According to PBE, PdPt3 (#47) (remark: doubtful: it includes the strain energy of another functional's geometry) has an enthalpy of formation of 0.01 eV per atom.
At the PBEsol level, InGaO3 (#146) shows an enthalpy of formation of -1.73 eV per atom.
According to LDA, Hf2NbNiSi4 (#6) (remark: doubtful: it includes the strain energy of another functional's geometry) has an enthalpy of formation of -0.58 eV per atom.
According to r2SCAN, PdAu3In (#156) has an enthalpy of formation of -0.12 eV per atom.
At the PBEsol level, dimanganese phosphide (#189) (remark: doubtful: it includes the strain energy of another functional's geometry) shows an enthalpy of formation of -0.58 eV per atom.
According to revTPSS, Zr2Ti2VN5 (R3m) (remark: doubtful: it includes the strain energy of another functional's geometry) has an enthalpy of formation of -1.62 eV per atom.
According to PBE, Cd4Zn3Se7 (#44) has an enthalpy of formation of -0.64 eV per atom.
According to PET-OMAD-S (machine-learned potential), In4C2TeSe (#160) has an enthalpy of formation of 0.41 eV per atom.